When ilmenite-type MgSnO3 (No. 148) is calculated with PBE, the incompressibility is 142 GPa. We ran PBEsol on a (001)-oriented La2SO6 surface (No. 15) (15.9 Å film) and found that its EA is 1.0 eV. When AgAsO2 (No. 5) is calculated with AM05, the average volume per atom is 17 Å³ per atom. When a (100)-oriented HfSnO4 surface (No. 65) (13.7 Å film) is calculated with PBE, the E_vac − E_VBM is 7.5 eV. When a (010)-oriented ordered Hf0.25Ti0.75N surface (No. 12) (4.6 Å film) is calculated with LDA, the work function Φ is 3.7 eV. We ran r²SCAN on Pb substituting for Sn in vacancy-ordered double perovskite Rb2SnBr6 (Fm-3m) (1 in 4) and found that its lattice parameter along the a axis is 10.78 angstrom, its average distance from the dopant site to its 6 nearest neighbors is 2.712 angstrom and its change in average atomic volume is 0.830 %. When a neutral Hf-site vacancy (V_Hf) (next to 4 C and 2 N) in Hf2CN (No. 123) (32-atom cell) is calculated with PBEsol, the density of states within about 0.4 eV of the Fermi energy is 0.213 states/eV per atom. When InCu3O2 (No. 166) is calculated with PBE (remark: doubtful), the density of states within about 0.2 eV of the Fermi energy is 0.053 states/eV per atom. When CoRu15Ge8Si8 (No. 1) is calculated with PBE+rVV10L, the maximum local spin moment is 0.793 μ_B. When Sn3GeO8 (Immm) is calculated with PBE+D3(BJ), the computed largest gap near EF is 0.989 eV and the computed HOMO-LUMO energy gap ΔEHL is 0.989 eV. We ran HSEsol on an atomically thin sheet of CeOS (No. 156) (2 layers) (remark: doubtful) and found that its work function Φ is 5.8 eV. We ran r²SCAN on a neutral Ge-on-Si antisite (Ge_Si) (site 1 of 2) in ordered Ge0.5Si2.5N4 (No. 82) (56-atom cell) and found that its mean radial displacement of the defect's first coordination shell (positive outward) is 0.087 angstrom and its maximum host-atom displacement Δr_max is 0.090 angstrom. We ran MACE-MPA-0 (machine-learned potential) on TaNbC (No. 156) and found that its average volume per atom is 14 Å³ per atom. We ran SevenNet-0 (machine-learned potential) on a (0001)-oriented hcp Ag surface (19.1 Å film) and found that its surface energy per unit area is 0.7 J/m^2. In experiments on Ag (Fm-3m), the mean surface energy is 1.14 J/m². When a (110)-oriented CrB4 surface (No. 71) (7.3 Å film) is calculated with PBEsol (remark: doubtful), the surface energy per unit area is 2.7 J/m^2. When a (11-20)-oriented CuPt-ordered In0.5Ga0.5Sb surface (No. 160) (9.1 Å film) is calculated with PBE, the average nearest-neighbor distance ⟨dNN⟩ is 2.729 angstrom, the slab thickness d between the centres of the outermost atoms is 7.735 angstrom and the minimum nearest-neighbour distance is 2.673 angstrom. We ran PBE+D3(BJ) on an atomically thin sheet of Sb2Te3 (No. 166) (3 layers) and found that its EA is 4.3 eV. When a Cr-on-Fe substitution (Cr_Fe) in FeIn2S4 (No. 141) (1 in 4) is calculated with PBE, the lattice parameter along the a axis is 7.556 angstrom, the unit-cell parameter c is 10.71 angstrom, the average distance from the dopant site to its 4 nearest neighbors is 2.388 angstrom and the change in average atomic volume is 0.700 %. We ran PBEsol on a neutral La-site vacancy (V_La) in LaCuGa3 (No. 107) (25-atom cell) and found that its density of states within about 0.4 eV of the Fermi energy is 0.381 states/eV per atom. When a (100)-oriented BaS2 surface (No. 65) (4.3 Å film) is calculated with PET-MAD-S 1.6 (machine-learned potential), the surface energy per unit area is 0.6 J/m^2. We ran HSE06@PBE on a (010)-oriented ordered Si0.5Ge0.5 surface (No. 25) (13.9 Å film, hydrogen-capped) and found that its E_vac − E_VBM is 4.9 eV. When the (100) surface of beta-GaAlO3 (C2/m) (6.0 Å film) is calculated with HSE06@PBE, the EA is 3.8 eV. We ran LAK on L10 PdPt (No. 123) and found that its density of states within about 0.4 eV of the Fermi energy is 1.535 states/eV per atom and its alloy formation energy referenced to the Fm-3m phases of palladium and platinum is -40.78 meV/atom. We ran PBEsol on a neutral interstitial H atom (H_i) in K2RhF6 (No. 164) (27-atom cell) and found that its density of states within about 0.4 eV of the Fermi energy is 0.559 states/eV per atom, its spin polarization near the Fermi level is -42.22 %, its total spin magnetic moment of the cell is 2 μ_B and its maximum local spin moment is 0.442 μ_B. We ran HSE06 on a neutral P-site vacancy (V_P) in ordered InP0.5As0.5 (No. 160) (28-atom cell) and found that its computed largest gap near EF is 0.803 eV, its computed HOMO-LUMO energy gap ΔEHL is 0.029 eV, its total spin magnetic moment of the cell is 1 μ_B and its maximum local spin moment is 0.070 μ_B. When a neutral Zn-on-N antisite (Zn_N) (site 5 of 6) in ZnAl6SiN8 (No. 6) (32-atom cell, from the pure elements) is calculated with PBE, the ΔEf is 9.4 eV. When a neutral Se-on-Te antisite (Se_Te) in a sheet of WSeTe (under +1.2% of biaxial strain in its plane, 36-atom cell, from the pure elements) is calculated with LDA (remark: doubtful: it includes the strain energy of another functional's geometry), the ΔEf is -0.9 eV. When ZrNb2CN2 (Immm) is calculated with r2SCAN+rVV10 (remark: doubtful: it includes the strain energy of another functional's geometry), the formation enthalpy is -1.3 eV per atom. When an As-on-Te substitution (As_Te) (site 2 of 2) in InGa3Te2S2 (No. 156) (1 in 8) is calculated with revPBE+D3(BJ) (remark: doubtful), the total spin magnetic moment of the cell is 0.001 μ_B and the maximum local spin moment is 0.000 μ_B. When ZrTiSi2 (Pmn21) is calculated with PBEsol, the density of states within about 0.2 eV of the Fermi energy is 0.294 states/eV per atom. We ran PBEsol on a (11-20)-oriented SnSi2Ge3 surface (No. 156) (8.1 Å film, hydrogen-capped) and found that its E_vac − E_VBM is 4.5 eV. We ran r²SCAN on a W-on-Mo substitution (W_Mo) (site 1 of 2) in MoN (No. 194) (25% W) and found that its density of states within about 0.4 eV of the Fermi energy is 0.356 states/eV per atom.